PtGe2 (Pnnm) / PET-OMat-S (machine-learned potential) (remark: without LO-TO splitting) / ω_max(Γ) 233 cm-1
CdAlSiN3 (P2_1, No. 4), ε_biax = -1.5% in the (100) plane / SevenNet-0 (machine-learned potential) (remark: without LO-TO splitting) / ω_max(Γ) 872 cm-1
Na2LiTaS4 (P-42m, No. 111), under uniaxial strain of -2% in the [100] direction / GGA-PBEsol (remark: without LO-TO splitting) / ω_max(Γ) 443 cm-1
InGa2BP4 (R3m, No. 160) / GFN1-xTB (tight binding) (remark: without LO-TO splitting) / ω_max(Γ) 650 cm-1